Simulation summary

Q: What does GGA-PBEsol give for HfOS (P213, no. 198)?
A: The lowest zone-center optical phonon frequency (negative if imaginary) is 104.0 cm⁻¹.